First-principles data

When indium tin telluride (InSnTe) (space group No. 166) is calculated with SevenNet-l3i5+D3(BJ) (machine-learned potential), the lowest zone-centre optic mode frequency (negative when imaginary) is 20.86 cm-1. We ran r²SCAN on K2UO4 (space group Cmmm) and found that its lowest zone-centre optic mode frequency (negative when imaginary) is 67.69 cm-1, its mean high-frequency relative permittivity is 2.784 and its mean long-wavelength refractive index is 1.669.